DFT results

As1 Cd8 I4 P2 Sb1 (P-4, tetragonal)
functional: Boltzmann equation in r2SCAN+rVV10
share of the lattice thermal conductivity that is tunnelling between modes at 300 K by the Boltzmann equation in r2SCAN: 21.00 %
ratio of the best direction's lattice thermal conductivity to the worst's at 300 K by the Boltzmann equation in r2SCAN: 1.02
lattice thermal conductivity in its worst direction at 300 K by the Boltzmann equation in r2SCAN: 0.60 W/(m K)
mean width of the phonons, as a share of their frequency, at 300 K by the Boltzmann equation in r2SCAN: 6.00 %
mean lattice thermal conductivity in r2SCAN with dispersion forces at 300 K: 0.60 W/(m K)

stannite Cu2HgSiTe4 (I-42m)
functional: Boltzmann equation in r2SCAN+rVV10
share of the lattice thermal conductivity that is tunnelling between modes at 300 K by the Boltzmann equation in r2SCAN: 3.21 %
ratio of the best direction's lattice thermal conductivity to the worst's at 300 K by the Boltzmann equation in r2SCAN: 1.27
lattice thermal conductivity in its worst direction at 300 K by the Boltzmann equation in r2SCAN: 2.21 W/(m K)
mean width of the phonons, as a share of their frequency, at 300 K by the Boltzmann equation in r2SCAN: 2.16 %
mean lattice thermal conductivity at 300 K by the Boltzmann equation in r2SCAN: 2.61 W/(m K)

Mg3CdSb8 (C222)
functional: Boltzmann equation in r2SCAN+rVV10
share of the lattice thermal conductivity that is tunnelling between modes at 300 K by the Boltzmann equation in r2SCAN: 3.29 %
ratio of the best direction's lattice thermal conductivity to the worst's at 300 K by the Boltzmann equation in r2SCAN: 1.86
lattice thermal conductivity in its worst direction at 300 K by the Boltzmann equation in r2SCAN: 1.56 W/(m K)
mean width of the phonons, as a share of their frequency, at 300 K by the Boltzmann equation in r2SCAN: 1.37 %
mean lattice thermal conductivity at 300 K by the Boltzmann equation in r2SCAN: 2.31 W/(m K)

Hg1 O3 Ta1 (I4122, tetragonal)
functional: Boltzmann equation in r2SCAN
share of the lattice thermal conductivity that is tunnelling between modes at 300 K by the Boltzmann equation in r2SCAN: 19.30 %
ratio of the best direction's lattice thermal conductivity to the worst's at 300 K by the Boltzmann equation in r2SCAN: 1.20
lattice thermal conductivity in its worst direction at 300 K by the Boltzmann equation in r2SCAN: 2.11 W/(m K)
mean width of the phonons, as a share of their frequency, in r2SCAN at 300 K: 2.4 %
mean lattice thermal conductivity in r2SCAN at 300 K: 2.4 W/(m K)

N2 Th1 Zn1 (Pnma, orthorhombic)
functional: Boltzmann equation in r2SCAN
share of the lattice thermal conductivity that is tunnelling between modes at 300 K by the Boltzmann equation in r2SCAN: 4.68 %
ratio of the best direction's lattice thermal conductivity to the worst's at 300 K by the Boltzmann equation in r2SCAN: 1.60
lattice thermal conductivity in its worst direction at 300 K by the Boltzmann equation in r2SCAN: 4.80 W/(m K)
mean width of the phonons, as a share of their frequency, at 300 K by the Boltzmann equation in r2SCAN: 2.65 %
mean lattice thermal conductivity in r2SCAN at 300 K: 5.9 W/(m K)

Cd1 Ge6 Te7 (R3m, rhombohedral)
functional: Boltzmann equation in r2SCAN+rVV10
share of the lattice thermal conductivity that is tunnelling between modes at 300 K by the Boltzmann equation in r2SCAN: 20.00 %
ratio of the best direction's lattice thermal conductivity to the worst's at 300 K by the Boltzmann equation in r2SCAN: 2.68
lattice thermal conductivity in its worst direction at 300 K by the Boltzmann equation in r2SCAN: 0.63 W/(m K)
mean width of the phonons, as a share of their frequency, at 300 K by the Boltzmann equation in r2SCAN: 2.70 %
mean lattice thermal conductivity at 300 K by the Boltzmann equation in r2SCAN: 1.34 W/(m K)

GaAl3O6 (Pna21)
functional: Boltzmann equation in r2SCAN
share of the lattice thermal conductivity that is tunnelling between modes at 300 K by the Boltzmann equation in r2SCAN: 13.14 %
ratio of the best direction's lattice thermal conductivity to the worst's at 300 K by the Boltzmann equation in r2SCAN: 1.51
lattice thermal conductivity in its worst direction at 300 K by the Boltzmann equation in r2SCAN: 5.18 W/(m K)
mean width of the phonons, as a share of their frequency, at 300 K by the Boltzmann equation in r2SCAN: 1.41 %
mean lattice thermal conductivity at 300 K by the Boltzmann equation in r2SCAN: 6.36 W/(m K)
mean lattice thermal conductivity in r2SCAN at 300 K in grains of 20 nm: 3.1 W/(m K)

4H-aluminum nitride
functional: Boltzmann equation in r2SCAN+rVV10
share of the lattice thermal conductivity that is tunnelling between modes at 300 K by the Boltzmann equation in r2SCAN: 0.08 %
ratio of the best direction's lattice thermal conductivity to the worst's at 300 K by the Boltzmann equation in r2SCAN: 1.27
lattice thermal conductivity in its worst direction at 300 K by the Boltzmann equation in r2SCAN: 208.78 W/(m K)
mean width of the phonons, as a share of their frequency, at 300 K by the Boltzmann equation in r2SCAN: 0.18 %
mean lattice thermal conductivity at 300 K by the Boltzmann equation in r2SCAN: 246.73 W/(m K)
mean lattice thermal conductivity in r2SCAN with dispersion forces at 300 K in grains of 20 nm: 31.8 W/(m K)
experiment: AlN (wurtzite, P63mc): thermal conductivity = 180 W/(m K) (ceramic)

zinc-blende GaSb (F-43m)
functional: Boltzmann equation in r2SCAN+rVV10
share of the lattice thermal conductivity that is tunnelling between modes at 300 K by the Boltzmann equation in r2SCAN: 0.42 %
ratio of the best direction's lattice thermal conductivity to the worst's at 300 K by the Boltzmann equation in r2SCAN: 1.00
lattice thermal conductivity in its worst direction at 300 K by the Boltzmann equation in r2SCAN: 37.93 W/(m K)
mean width of the phonons, as a share of their frequency, at 300 K by the Boltzmann equation in r2SCAN: 0.48 %
mean lattice thermal conductivity in r2SCAN with dispersion forces at 300 K: 37.93 W/(m K)
experiment: thermal conductivity = 33 W/(m K) (zincblende, 298 K)

As4 Ga2 Mg1 Si1 (I-42m, tetragonal)
functional: Boltzmann equation in r2SCAN
share of the lattice thermal conductivity that is tunnelling between modes at 300 K by the Boltzmann equation in r2SCAN: 0.00 %
ratio of the lattice thermal conductivity in r2SCAN at 300 K in the best direction to that in the worst: 1
lattice thermal conductivity in r2SCAN at 300 K in the worst direction: 20.71 W/(m K)
mean width of the phonons, as a share of their frequency, in r2SCAN at 300 K: 0.5 %
mean lattice thermal conductivity at 300 K by the Boltzmann equation in r2SCAN: 21.20 W/(m K)

α-AlF3 (R-3c)
functional: Boltzmann equation in r2SCAN
share of the lattice thermal conductivity that is tunnelling between modes at 300 K by the Boltzmann equation in r2SCAN: 2.58 %
ratio of the best direction's lattice thermal conductivity to the worst's at 300 K by the Boltzmann equation in r2SCAN: 1.40
lattice thermal conductivity in its worst direction at 300 K by the Boltzmann equation in r2SCAN: 18.15 W/(m K)
mean width of the phonons, as a share of their frequency, at 300 K by the Boltzmann equation in r2SCAN: 1.04 %
mean lattice thermal conductivity at 300 K by the Boltzmann equation in r2SCAN: 20.55 W/(m K)
mean lattice thermal conductivity in r2SCAN at 300 K in grains of 20 nm: 11.5 W/(m K)
experiment: AlF3 (phase not stated): thermal conductivity = 0.31 W/(m K) (cross-plane, 0.194-0.544 um film on sapphire)

Ga1 N1 O1 Zn1 (Pmc21, orthorhombic)
functional: Boltzmann equation in r2SCAN
share of the lattice thermal conductivity that is tunnelling between modes at 300 K by the Boltzmann equation in r2SCAN: 0.34 %
ratio of the best direction's lattice thermal conductivity to the worst's at 300 K by the Boltzmann equation in r2SCAN: 1.34
lattice thermal conductivity in its worst direction at 300 K by the Boltzmann equation in r2SCAN: 32.28 W/(m K)
mean width of the phonons, as a share of their frequency, at 300 K by the Boltzmann equation in r2SCAN: 0.95 %
mean lattice thermal conductivity at 300 K by the Boltzmann equation in r2SCAN: 38.24 W/(m K)

Al1 As2 Ga1 Ge1 Si1 (P3m1, trigonal)
functional: Boltzmann equation in r2SCAN
share of the lattice thermal conductivity that is tunnelling between modes at 300 K by the Boltzmann equation in r2SCAN: 0.29 %
ratio of the best direction's lattice thermal conductivity to the worst's at 300 K by the Boltzmann equation in r2SCAN: 1.39
lattice thermal conductivity in its worst direction at 300 K by the Boltzmann equation in r2SCAN: 37.97 W/(m K)
mean width of the phonons, as a share of their frequency, at 300 K by the Boltzmann equation in r2SCAN: 0.30 %
mean lattice thermal conductivity in r2SCAN at 300 K: 47.9 W/(m K)

ZnTa2O6 (P42/mnm)
functional: Boltzmann equation in r2SCAN
share of the lattice thermal conductivity that is tunnelling between modes at 300 K by the Boltzmann equation in r2SCAN: 15.41 %
ratio of the best direction's lattice thermal conductivity to the worst's at 300 K by the Boltzmann equation in r2SCAN: 1.14
lattice thermal conductivity in its worst direction at 300 K by the Boltzmann equation in r2SCAN: 4.05 W/(m K)
mean width of the phonons, as a share of their frequency, at 300 K by the Boltzmann equation in r2SCAN: 4.25 %
mean lattice thermal conductivity at 300 K by the Boltzmann equation in r2SCAN: 4.42 W/(m K)
mean lattice thermal conductivity in r2SCAN at 300 K in grains of 20 nm: 2.7 W/(m K)

Au3 Cu1 Si2 Te8 Zn2 (P-4, tetragonal)
functional: Boltzmann equation in r2SCAN
share of the lattice thermal conductivity that is tunnelling between modes at 300 K by the Boltzmann equation in r2SCAN: 36.72 %
mean width of the phonons, as a share of their frequency, at 300 K by the Boltzmann equation in r2SCAN: 6.87 %
mean lattice thermal conductivity at 300 K by the Boltzmann equation in r2SCAN: 0.35 W/(m K)

Ca1 O6 Ru2 (P-31m, trigonal)
functional: Boltzmann equation in r2SCAN
share of the lattice thermal conductivity that is tunnelling between modes at 300 K by the Boltzmann equation in r2SCAN: 2.72 %
mean width of the phonons, as a share of their frequency, at 300 K by the Boltzmann equation in r2SCAN: 1.24 %